Simulation summary

We ran PBEsol on the (11-20) surface of BaCd2P2 in P-3m1 (8.9 Å film) (remark: doubtful: it includes the strain energy of another functional's geometry) and found that its surface energy γ is 0.66 J/m^2.
When a (10-10)-oriented Mn3FeTe4 surface in #164 (3.5 Å film) is calculated with PBEsol, the surface energy γ is 0.66 J/m^2.
When the (10-10) surface of PtTe2 in P-3m1 (7.0 Å film) is calculated with PET-OMat-S (machine-learned potential), the surface energy γ is 0.40 J/m^2.
We ran r2SCAN+D3(BJ)-ATM on a (11-20)-oriented Ti2CN surface in #166 (9.0 Å film) and found that its surface energy γ is 3.75 J/m^2.
We ran SCAN on a (001)-oriented pyrite-type CdS2 surface (15.7 Å film) (remark: doubtful: it includes the strain energy of another functional's geometry) and found that its surface energy γ is 0.34 J/m^2.
When a (010)-oriented PtNiSi2 surface in #31 (16.2 Å film) is calculated with PBE, the surface energy γ is 1.74 J/m^2.
We ran LDA on a (100)-oriented In2AlNSb2 surface in #119 (8.2 Å film) (remark: doubtful: it includes the strain energy of another functional's geometry) and found that its surface energy γ is 0.51 J/m^2.
We ran PET-OMat-S (machine-learned potential) on a (001)-oriented FeSi-type ruthenium monosilicide surface (7.0 Å film) and found that its surface energy γ is 2.10 J/m^2.
When a (110)-oriented zinc-blende cadmium telluride surface in #216 (7.0 Å film) is calculated with PBEsol+D3(BJ) (remark: doubtful: it includes the strain energy of another functional's geometry), the surface energy γ is 0.50 J/m^2.
When a (0001)-oriented D019 MgCd3 surface in #194 (5.0 Å film) is calculated with PBE (remark: doubtful: it includes the strain energy of another functional's geometry), the surface energy γ is 0.35 J/m^2.
When a (100)-oriented VReSi4 surface in #12 (11.6 Å film) is calculated with LDA (remark: doubtful: it includes the strain energy of another functional's geometry), the surface energy γ is 2.71 J/m^2.
We ran PBE on a (11-20)-oriented Cd2Hg2SeTe3 surface in #160 (4.6 Å film) and found that its surface energy γ is 0.11 J/m^2.
We ran EAM (force field) on the (111) surface of gold (Au) in #229 (8.4 Å film) and found that its surface energy γ is 0.98 J/m^2. When Au (fcc, Fm-3m) is measured, the mean surface energy is 1.4 J/m² (solid surface tension).
When a (001)-oriented β-lanthanum surface (10.2 Å film) is calculated with PBE (remark: doubtful: it includes the strain energy of another functional's geometry), the surface energy γ is 0.76 J/m^2.
We ran revPBE+D3(BJ) on a (100)-oriented In3PAsSb surface in #44 (8.7 Å film) (remark: doubtful: it includes the strain energy of another functional's geometry) and found that its surface energy γ is 0.73 J/m^2.
When a (001)-oriented orthorhombic SRO surface (11.1 Å film) is calculated with PBE, the surface energy γ is 1.07 J/m^2.
When a (11-20)-oriented ferroelectric lithium tantalate surface (10.3 Å film) is calculated with PBE (remark: doubtful: it includes the strain energy of another functional's geometry), the surface energy γ is 1.21 J/m^2.
We ran r2SCAN+rVV10 on a (11-20)-oriented HfZr surface in #187 (9.7 Å film) (remark: doubtful: it includes the strain energy of another functional's geometry) and found that its surface energy γ is 2.06 J/m^2.
When a (11-20)-oriented MnFeNi surface in #156 (3.6 Å film) is calculated with MACE-MPA-0 (machine-learned potential), the surface energy γ is 2.26 J/m^2.
When a (010)-oriented SnGeO4 surface in #65 (6.6 Å film) is calculated with PET-OMat-S (machine-learned potential), the surface energy γ is 0.82 J/m^2.
When a (100)-oriented rutile iridium oxide surface (17.9 Å film) is calculated with PBE (remark: doubtful: it includes the strain energy of another functional's geometry), the surface energy γ is 1.89 J/m^2.
We ran r2SCAN on a (0001)-oriented hcp cadmium surface (7.9 Å film) (remark: doubtful: it includes the strain energy of another functional's geometry) and found that its surface energy γ is 0.26 J/m^2. Experiment gives Cd (phase not stated) a mean surface energy of 0.675 J/m² (563 to 573 K).
We ran PBE+D3 on the (11-20) surface of magnesium phosphide (Mg3P2) in #164 (12.4 Å film) (remark: doubtful: it includes the strain energy of another functional's geometry) and found that its surface energy γ is 1.12 J/m^2.
We ran PBE on a (001)-oriented baddeleyite-type TaNO surface (7.7 Å film) and found that its surface energy γ is 1.53 J/m^2.